formula & space group & case & method & plasma frequency ω_p of the free electrons [eV] \\
\hline
Na4Li2GeSbS2 & I4/mmm & wavelength: 633, thickness: 10 & r2SCAN, from the optical spectrum & 4.72 \\
NaBi3 & P4/mmm & - & r2SCAN, from the optical spectrum & 8.64 \\
La2NiTe6 & Amm2 & wavelength: 633, thickness: 10 & r2SCAN, from the optical spectrum & 4.09 \\
YSnI & P4/nmm & - & r2SCAN, from the optical spectrum & 3.05 \\